DFT results

[r2SCAN+D3(BJ)] Se2 Te2 Ti1 Zr1 (space group Pm, no. 6), free-standing 2D crystal, 2L: work function = 5.14 eV
[vdW-DF-C09] CuS2 (space group R-3m), (11-20) surface, 12.7 Å film: work function = 5.01 eV
[hybrid DFT (HSE06)] Ga1 Ni6 Zn8(10-11) (space group R-3, no. 148), slab thickness = 11.1 Å: work function = 4.21 eV
[DFT (r2SCAN)] Cu1 Fe2 Ni3(1 1 0) (space group P4/mmm, no. 123), slab thickness = 10.5 Å: work function = 4.60 eV